Calculated properties

When Ag5Hg (Cmmm, No. 65) is calculated with r2SCAN+rVV10, the net magnetic moment is 0.00 μB per atom.

We ran r2SCAN+rVV10 on SrBe(PO4)F (Cc) and found that its net magnetic moment is 0.00 μB per atom.